Computed values

* La$_{3}$N$_{2}$S in #164, point defect $\mathrm{v_{S}}$[0], 24-atom cell: hybrid DFT (HSE06) density of states N(E) averaged over approximately E$_{F}$ ± 0.4 eV 0.304 states/eV per atom
* Mg$_{5}$Sc$_{6}$Al in #65: DFT (PBEsol) density of states N(E) averaged over approximately E$_{F}$ ± 0.4 eV 0.980 states/eV per atom
* C15 NbCr2 in Fd-3m, V substituting for Nb, 1 in 8: DFT (r2SCAN) density of states N(E) averaged over approximately E$_{F}$ ± 0.4 eV 1.047 states/eV per atom
* Pt$_{2}$Sn$_{3}$ in #194: vdW-DF3-opt2 density of states N(E) averaged over approximately E$_{F}$ ± 0.4 eV 0.343 states/eV per atom
* Zr$_{4}$C$_{2}$SbAs in #187, point defect $\mathrm{Zn_{As}}$, 1 in 4: DFT (r2SCAN) density of states N(E) averaged over approximately E$_{F}$ ± 0.4 eV 0.468 states/eV per atom
* Ge$_{6}$SiC in #1, point defect $\mathrm{v_{C}}$[0], 32-atom cell: BEEF-vdW density of states N(E) averaged over approximately E$_{F}$ ± 0.4 eV 0.186 states/eV per atom
* Y$_{8}$Ge$_{5}$Te in #82, point defect $\mathrm{Y_{Ge}}$[0] (site 1 of 2), 28-atom cell: DFT (PBEsol) density of states N(E) averaged over approximately E$_{F}$ ± 0.4 eV 0.799 states/eV per atom
* AgAl$_{5}$ in #123, point defect $\mathrm{Sn_{Al}}$ (site 1 of 3), 1 in 20: hybrid DFT (HSE06) (remark: doubtful) density of states N(E) averaged over approximately E$_{F}$ ± 0.4 eV 0.303 states/eV per atom
* Mn$_{3}$Fe$_{4}$ in #146, point defect $\mathrm{Al_{Fe}}$ (site 2 of 2), 1 in 20: HISS (remark: doubtful: the cell isn't fully relaxed) density of states N(E) averaged over approximately E$_{F}$ ± 0.4 eV 0.277 states/eV per atom, spin polarization near the Fermi level -14.87 %, net spin magnetic moment per cell 120.5 μ_B, largest local spin magnetic moment μ$_{spin}$ 4.244 μ_B
* YbGa$_{2}$Al$_{2}$ in #139, point defect $\mathrm{Al_{Yb}}$[0], 25-atom cell: r2SCAN+SOC density of states N(E) averaged over approximately E$_{F}$ ± 0.4 eV 1.431 states/eV per atom
* Mn4AlGe in Pmc21, neutral Ge-on-Mn antisite (next to 3 Al, 2 Ge and 7 Mn), 24-atom cell: DFT (PBEsol) density of states N(E) averaged over approximately E$_{F}$ ± 0.4 eV 0.858 states/eV per atom, spin polarization near the Fermi level 13.16 %, net spin magnetic moment per cell 26.44 μ_B, largest local spin magnetic moment μ$_{spin}$ 2.064 μ_B
* IrSn$_{2}$ in #225: MN15-L density of states N(E) averaged over approximately E$_{F}$ ± 0.4 eV 0.389 states/eV per atom
* TaNbSn in I4mm: r2SCAN+SOC density of states N(E) averaged over approximately E$_{F}$ ± 0.4 eV 0.453 states/eV per atom
* La2Pt4CuSi3 in C222, Zn substituting for Pt (site 1 of 3), 1 in 12: DFT (PBEsol) density of states N(E) averaged over approximately E$_{F}$ ± 0.4 eV 0.482 states/eV per atom
* Sn4GeSi3 in P1: vdW-DF-cx density of states N(E) averaged over approximately E$_{F}$ ± 0.4 eV 0.098 states/eV per atom
* Nb$_{2}$BGe in #194, point defect $\mathrm{Ga_{Ge}}$, 1 in 8: DFT (r2SCAN) density of states N(E) averaged over approximately E$_{F}$ ± 0.4 eV 0.433 states/eV per atom
* GdPd$_{2}$Si$_{2}$ in #69: DFT (PBEsol) density of states N(E) averaged over approximately E$_{F}$ ± 0.4 eV 0.581 states/eV per atom, spin polarization near the Fermi level -14.83 %, G$_{VRH}$ 58.75 GPa, Young's modulus (Voigt–Reuss–Hill average) 154.8 GPa, largest local spin magnetic moment μ$_{spin}$ 7.004 μ_B, Poisson's ratio (Voigt–Reuss–Hill average) 0.317
* TaNi6Ga in P4/mmm, Nb substituting for Ta, 1 in 4: mBEEF (remark: doubtful: the average over energy may be far from the value at the Fermi level itself, and can even change the other way) density of states N(E) averaged over approximately E$_{F}$ ± 0.4 eV 0.442 states/eV per atom
* Hf3Co2Ni4Si6 in C2/m, Zn substituting for Ni (site 1 of 2), 1 in 12: DFT (r2SCAN) density of states N(E) averaged over approximately E$_{F}$ ± 0.4 eV 0.404 states/eV per atom, spin polarization near the Fermi level -11.77 %, net spin magnetic moment per cell 8.552 μ_B, largest local spin magnetic moment μ$_{spin}$ 1.011 μ_B
* EuC2 in I4/mmm, neutral O interstitial, 24-atom cell: DFT (PBEsol) density of states N(E) averaged over approximately E$_{F}$ ± 0.4 eV 2.100 states/eV per atom, spin polarization near the Fermi level 93.41 %, net spin magnetic moment per cell 54.01 μ_B, largest local spin magnetic moment μ$_{spin}$ 6.505 μ_B
* SrNiSi$_{2}$ in #11: AM05 density of states N(E) averaged over approximately E$_{F}$ ± 0.4 eV 0.448 states/eV per atom
* BaAu$_{4}$In$_{6}$ in #187: DFT (LDA) (remark: doubtful) density of states N(E) averaged over approximately E$_{F}$ ± 0.4 eV 0.391 states/eV per atom
* MoNi$_{2}$ in #191, point defect $\mathrm{Fe_{Ni}}$, 1 in 24: v2-sregTM density of states N(E) averaged over approximately E$_{F}$ ± 0.4 eV 0.966 states/eV per atom, spin polarization near the Fermi level -11.22 %, net spin magnetic moment per cell 4.25 μ_B, largest local spin magnetic moment μ$_{spin}$ 2.628 μ_B
* Zr3Ti2Sb3 in P63/mcm, V substituting for Ti, 1 in 8: r2SCAN+rVV10 density of states N(E) averaged over approximately E$_{F}$ ± 0.4 eV 0.836 states/eV per atom
* Hf4SiN3 in P63/mmc: DFT (LDA) density of states N(E) averaged over approximately E$_{F}$ ± 0.4 eV 0.361 states/eV per atom
* ScHfPd6 in P63/mmc, neutral Hf vacancy, 32-atom cell: DFT (LDA) density of states N(E) averaged over approximately E$_{F}$ ± 0.4 eV 0.666 states/eV per atom
* D022 TaPd$_{3}$, point defect $\mathrm{Nb_{Ta}}$, 1 in 9: r2SCAN+rVV10 density of states N(E) averaged over approximately E$_{F}$ ± 0.4 eV 0.373 states/eV per atom
* La2Ru2GeSi in P4mm: vdW-DF2 density of states N(E) averaged over approximately E$_{F}$ ± 0.4 eV 0.701 states/eV per atom
* Nb$_{15}$In in #221, point defect $\mathrm{v_{Nb}}$[0] (site 4 of 4), 32-atom cell: N12 density of states N(E) averaged over approximately E$_{F}$ ± 0.4 eV 1.167 states/eV per atom
* 1T-silicon ditelluride: rVV10 (remark: doubtful) density of states N(E) averaged over approximately E$_{F}$ ± 0.4 eV 0.511 states/eV per atom
* AlB2-type NbB2 in P6/mmm, Y substituting for Nb, 12.5% Y: EV93 density of states N(E) averaged over approximately E$_{F}$ ± 0.4 eV 0.326 states/eV per atom
* CaAuBi in F-43m, Ag substituting for Ca, 1 in 8: DFT (PBEsol) density of states N(E) averaged over approximately E$_{F}$ ± 0.4 eV 0.167 states/eV per atom